HSE06 on r²SCAN geometries gives an O atom (bonded to 1 In, 1 Ga and 1 Zn; 2.73 Å from the defect) at an O vacancy holding one H (charge +1; as H on metal; the missing O was bonded to 3 In and 1 Ga; nearest metals Ga at 1.9 Å, In at 2.2 Å, In at 2.4 Å, In at 2.6 Å and Zn at 3.3 Å) in a-InGaZnO4 (low density, 5.53 g/cc) (remark: such values missed their lab check; a learned potential made the glass; includes a lasting rearrangement of the glass) a C_Q (e²qQ/h) of ¹⁷O of 5.39 MHz.
HSE06 on r²SCAN geometries gives an O atom (bonded to 1 In and 2 Zn; 2.93 Å from the defect) at an O vacancy holding two H (charge 0; as two H on metals; the missing O was bonded to 1 Ga and 2 Zn; nearest metals Zn at 1.8 Å, Zn at 1.9 Å, Ga at 2.4 Å, Zn at 3.3 Å and Ga at 3.3 Å) in amorphous In-Ga-Zn oxide (In:Ga:Zn = 1:1:4) (remark: such values missed their lab check; a learned potential made the glass) a C_Q (e²qQ/h) of ¹⁷O of 4.60 MHz.
DFT (r2SCAN) predicts that an O atom (bonded to 2 In, 1 Ga and 1 Zn; 3.15 Å from the defect) at an O vacancy (charge +2; the missing O was bonded to 1 In, 1 Ga and 2 Zn; nearest metals Zn at 2.3 Å, Zn at 2.3 Å, Ga at 2.9 Å, Ga at 3.2 Å and In at 3.7 Å) in a-InGaZnO (In:Ga:Zn = 4:2:3) (remark: such values missed their lab check; a learned potential made the glass; includes a lasting rearrangement of the glass) has a C_Q (e²qQ/h) of ¹⁷O of -3.33 MHz and an electric field gradient asymmetry parameter of 0.52.
LAK on r²SCAN geometries gives an O atom (bonded to 3 In and 1 Zn at 2.02 to 2.26 Å) (the highest in coupling of 3 such) in a-InGaZnO (In:Ga:Zn = 3:1:2) (undefected host, quenched structure no. 4) (remark: such values missed their lab check; a learned potential made the glass) a C_Q (e²qQ/h) of ¹⁷O of 3.53 MHz.
DFT (r2SCAN) gives an O atom (bonded to 2 In and 2 Zn; 3.69 Å from the defect) at interstitial H (charge -1; as H on metal; nearest metals Zn at 1.6 Å, Zn at 1.6 Å, In at 2.7 Å, Zn at 3.1 Å and Zn at 3.2 Å) in a-InGaZnO (In:Ga:Zn = 1:3:6) (remark: such values missed their lab check; a learned potential made the glass; usually not the lowest form at this charge; includes a lasting rearrangement of the glass) a C_Q (e²qQ/h) of ¹⁷O of -3.28 MHz and an electric field gradient asymmetry parameter of 0.73.
r²SCAN with semicore states gives an O atom (bonded to 1 Ga and 2 Zn at 1.83 to 2.00 Å) in non-crystalline Ga-Zn oxide of metal composition Ga:Zn = 1:2 (undefected host, quenched structure no. 2) (remark: such values missed their lab check; a learned potential made the glass) a C_Q (e²qQ/h) of ¹⁷O of 5.16 MHz.
HSE06 on r²SCAN geometries predicts that an O atom (bonded to 2 In and 2 Zn; 3.70 Å from the defect) at interstitial H (charge +1; as a hydroxyl; nearest metals In at 2.4 Å, Zn at 2.5 Å, In at 2.6 Å, Zn at 2.9 Å and In at 3.2 Å) in non-crystalline In-Zn oxide of metal composition In:Zn = 5:1 (remark: such values missed their lab check; a learned potential made the glass) has a C_Q (e²qQ/h) of ¹⁷O of 3.26 MHz.
LAK on r²SCAN geometries predicts that an O atom (bonded to 2 In and 1 Ga; 2.71 Å from the defect) at interstitial H (charge -1; as H on metal; nearest metals Ga at 1.6 Å, Ga at 2.5 Å, Ga at 2.5 Å, In at 2.9 Å and Ga at 3.2 Å) in non-crystalline In-Ga oxide of metal composition In:Ga = 1:1 (remark: such values missed their lab check; a learned potential made the glass; usually not the lowest form at this charge) has a C_Q (e²qQ/h) of ¹⁷O of 5.31 MHz.
r²SCAN with semicore states gives an O atom (bonded to 3 In and 1 Zn at 1.96 to 2.56 Å) in non-crystalline In-Zn oxide of metal composition In:Zn = 2:1 (undefected host, quenched structure no. 2) (remark: such values missed their lab check; a learned potential made the glass) a C_Q (e²qQ/h) of ¹⁷O of 2.28 MHz.
DFT (r2SCAN) gives an O atom (bonded to 3 In; 2.97 Å from the defect) at an O vacancy (charge +2; the missing O was bonded to 4 In; nearest metals In at 2.3 Å, In at 2.5 Å, In at 2.5 Å, In at 2.6 Å and In at 3.1 Å) in a-In2O3 (remark: such values missed their lab check; a learned potential made the glass) a C_Q (e²qQ/h) of ¹⁷O of 6.08 MHz and an electric field gradient asymmetry parameter of 0.14.
DFT (r2SCAN) gives an O atom (bonded to 2 In and 2 Zn; 3.05 Å from the defect) at an O vacancy holding one H (charge +1; as H on metal; the missing O was bonded to 2 In and 2 Zn; nearest metals Zn at 1.9 Å, In at 2.1 Å, In at 2.3 Å, Zn at 2.9 Å and Zn at 3.5 Å) in non-crystalline In-Zn oxide of metal composition In:Zn = 1:2 (remark: such values missed their lab check; a learned potential made the glass) a C_Q (e²qQ/h) of ¹⁷O of 1.93 MHz and an electric field gradient asymmetry parameter of 0.49.
LAK on r²SCAN geometries predicts that an O atom (bonded to 4 In at 2.13 to 2.31 Å) in amorphous In-Ga oxide (In:Ga = 3:1) (defect-free, quenched sample 3) (remark: such values missed their lab check; a learned potential made the glass) has a C_Q (e²qQ/h) of ¹⁷O of 2.55 MHz.
LAK on r²SCAN geometries gives an O atom (bonded to 1 In and 2 Ga; 3.86 Å from the defect) at an O vacancy holding one H (charge -1; as H on metal; the missing O was bonded to 3 Ga; nearest metals Ga at 1.4 Å, Zn at 2.0 Å, Ga at 2.3 Å, Zn at 3.0 Å and Ga at 3.2 Å) in a-InGaZnO (In:Ga:Zn = 1:2:1) (remark: such values missed their lab check; a learned potential made the glass; metals trap two of the electrons, and in HSE06 such forms are almost never as stable as charge +1) a C_Q (e²qQ/h) of ¹⁷O of 5.33 MHz.
LAK on r²SCAN geometries predicts that an O atom (bonded to 1 In, 1 Ga and 1 Zn; 3.72 Å from the defect) at an O vacancy holding one H (charge -1; as H on metal; the missing O was bonded to 2 In and 1 Zn; nearest metals In at 1.6 Å, In at 2.1 Å, In at 2.2 Å, Zn at 2.6 Å and Zn at 3.1 Å) in a-InGaZnO (In:Ga:Zn = 3:1:1) (remark: such values missed their lab check; a learned potential made the glass; it may ionize in a larger cell; metals trap two of the electrons, and in HSE06 such forms are almost never as stable as charge +1) has a C_Q (e²qQ/h) of ¹⁷O of 3.93 MHz.
r²SCAN with semicore states gives an O atom (bonded to 4 Zn at 1.90 to 2.10 Å) in non-crystalline In-Zn oxide of metal composition In:Zn = 1:1 (undefected host, quenched structure no. 1) (remark: such values missed their lab check; a learned potential made the glass) a C_Q (e²qQ/h) of ¹⁷O of -1.93 MHz.
HSE06 on r²SCAN geometries predicts that an O atom (bonded to 1 In and 2 Ga; 3.91 Å from the defect) at interstitial H (charge +1; as a hydroxyl; nearest metals Ga at 2.4 Å, Zn at 2.6 Å, In at 2.6 Å, Ga at 2.7 Å and Zn at 2.9 Å) in amorphous In-Ga-Zn oxide (In:Ga:Zn = 1:3:2) (remark: such values missed their lab check; a learned potential made the glass) has a C_Q (e²qQ/h) of ¹⁷O of 5.23 MHz.
HSE06 on r²SCAN geometries gives an O atom (bonded to 3 In and 1 Zn at 2.01 to 2.20 Å) in a-InGaZnO (In:Ga:Zn = 2:1:2) (undefected host, quenched structure no. 3) (remark: such values missed their lab check; a learned potential made the glass; the sign means little, as η is near 1) a C_Q (e²qQ/h) of ¹⁷O of -1.46 MHz.
DFT (r2SCAN) predicts that an O atom (bonded to 2 In and 1 Zn; to 2 In and 2 Zn without the defect; 1.78 Å from the defect) at interstitial H (charge +1; as a hydroxyl; nearest metals Zn at 2.3 Å, In at 2.5 Å, Zn at 2.6 Å, In at 2.7 Å and Zn at 3.2 Å) in a-InGaZnO (In:Ga:Zn = 1:1:2) (remark: such values missed their lab check; a learned potential made the glass) has a C_Q (e²qQ/h) of ¹⁷O of 4.02 MHz and an electric field gradient asymmetry parameter of 0.86.
HSE06 on r²SCAN geometries predicts that an O atom (of a hydroxyl; neighbours In at 2.25 Å (which has 5 O), In at 2.27 Å (6 O), In at 2.34 Å (6 O); H at 0.994 Å; 0.99 Å from the defect) at interstitial H (charge -1; as a hydroxyl; nearest metals Zn at 2.6 Å, In at 2.7 Å, In at 2.8 Å, Zn at 2.9 Å and Zn at 2.9 Å) in non-crystalline In-Zn oxide of metal composition In:Zn = 1:3 (remark: such values missed their lab check; a learned potential made the glass; it may ionize in a larger cell; metals trap two of the electrons, and in HSE06 such forms are almost never as stable as charge +1) has a C_Q (e²qQ/h) of ¹⁷O of -4.82 MHz and an electric field gradient asymmetry parameter of 0.47.
HSE06 on r²SCAN geometries predicts that an O atom (bonded to 3 Ga; 3.37 Å from the defect) at an O vacancy holding two H (charge 0; as two H on metals; the missing O was bonded to 4 Ga; nearest metals Ga at 1.8 Å, Ga at 2.1 Å, Ga at 2.2 Å, Ga at 2.3 Å and Ga at 3.2 Å) in amorphous Ga2O3 (remark: such values missed their lab check; a learned potential made the glass) has a C_Q (e²qQ/h) of ¹⁷O of 5.78 MHz.
LAK on r²SCAN geometries predicts that an O atom (bonded to 1 In and 2 Ga; 3.95 Å from the defect) at interstitial H (charge +1; as a hydroxyl; nearest metals Ga at 2.5 Å, Ga at 2.5 Å, Ga at 2.7 Å, Ga at 2.7 Å and Ga at 2.8 Å) in a-InGaZnO (In:Ga:Zn = 1:4:1) (remark: such values missed their lab check; a learned potential made the glass) has a C_Q (e²qQ/h) of ¹⁷O of 5.08 MHz.
LAK on r²SCAN geometries predicts that an O atom (bonded to 2 In and 1 Ga; 3.86 Å from the defect) at interstitial H (charge +1; as a hydroxyl; nearest metals Ga at 2.4 Å, In at 2.6 Å, In at 2.9 Å, Zn at 3.0 Å and Ga at 3.1 Å) in a-InGaZnO (In:Ga:Zn = 2:3:1) (remark: such values missed their lab check; a learned potential made the glass; includes a lasting rearrangement of the glass) has a C_Q (e²qQ/h) of ¹⁷O of 4.46 MHz.
DFT (r2SCAN) predicts that an O atom (bonded to 2 In and 1 Ga; 2.80 Å from the defect) at interstitial H (charge -1; as H on metal; nearest metals In at 1.8 Å, Ga at 2.7 Å, In at 2.9 Å, Ga at 3.3 Å and Ga at 3.7 Å) in a-InGaZnO (In:Ga:Zn = 2:2:1) (remark: such values missed their lab check; a learned potential made the glass; usually not the lowest form at this charge; includes a lasting rearrangement of the glass) has a C_Q (e²qQ/h) of ¹⁷O of 4.36 MHz and an electric field gradient asymmetry parameter of 0.44.
HSE06 on r²SCAN geometries gives an O atom (bonded to 2 In and 1 Zn; 3.52 Å from the defect) at interstitial H (charge +1; as a hydroxyl; nearest metals Zn at 2.3 Å, Ga at 2.4 Å, Zn at 2.9 Å, Zn at 3.0 Å and In at 3.0 Å) in a-InGaZnO (In:Ga:Zn = 2:1:1) (remark: such values missed their lab check; a learned potential made the glass; the structure isn't a minimum in HSE06) a C_Q (e²qQ/h) of ¹⁷O of 3.90 MHz.